First-principles data

crystal, space group, method, result
VCuLiF6, P312, DFT (PBEsol), average volume per atom 10.5 Å³ per atom
Sr2LiAuP2, Pmm2, DFT (PBEsol), average volume per atom 22.2 Å³ per atom
RhNaCs2F6, Fm-3m, MS2, average volume per atom 17.0 Å³ per atom
Fe4Co4SiGe3, P-1, PET-OMat-S (machine-learned potential), arithmetic mean of the Voigt and Reuss shear moduli 57.45 GPa; VRH Young's modulus 153.6 GPa; maximum zone-centre phonon frequency ω_max of the modelled cell 370.2 cm^-1; energy relative to the Pm ordering -2.032 meV per atom; Poisson's ratio from the Hill-averaged bulk and shear moduli 0.337; longitudinal wave speed c_L in a polycrystal 5.282 km/s